First-principles data

compound, system, functional, remark, atomic charge of In from Bader analysis [e], Σq_Bader over the ligands [e], Δz of the In atom (positive outward) [Å], d_min(In–surface) [Å], number of bonds still linking the In atom to the surface
pristine bixbyite In2O3(111) surface, "top In atom (originally bonded to 5 O) carrying 1 HCOO (the surface has 1 H on its O atoms), surface unit cell of 1.78 nm²", r2SCAN+rVV10, a state may be metastable, 1.99, -0.74, 0.12, 2.10, 5